Simulation summary

MgO (Fm-3m), Sc on Mg's site next to Ti on Mg's site, charge +1, spin 1, about C2v symmetry, nucleus: Sc with 6 O at 2.10 to 2.13 Å, part of the defect, 2.88 Å from the atom with the most spin by DFT-HSE06 (remark: transition-metal guests' couplings missed their lab check) → principal ⁴⁵Sc hyperfine value (smallest in size) -4.82 MHz, principal ⁴⁵Sc hyperfine value (middle in size) -9.47 MHz, principal ⁴⁵Sc hyperfine value (largest in size) -15.6 MHz, core-polarization part of the isotropic ⁴⁵Sc hyperfine coupling -10.0 MHz
4H-SiC (P63mc), Sc on Si's site next to interstitial F, 4H polytype, charge -1, spin 1/2, on the quasi-cubic site of Si, about C1 symmetry, nucleus: Sc with 1 F at 2.11 Å and 4 C at 2.11 to 2.26 Å, part of the defect, 2.26 Å from the atom with the most spin by DFT-HSE06 (remark: transition-metal guests' couplings missed their lab check; this charge is never the stable one) → principal ⁴⁵Sc hyperfine value (smallest in size) 21.6 MHz, principal ⁴⁵Sc hyperfine value (middle in size) 26.5 MHz, principal ⁴⁵Sc hyperfine value (largest in size) 108 MHz, core-polarization part of the isotropic ⁴⁵Sc hyperfine coupling -12.9 MHz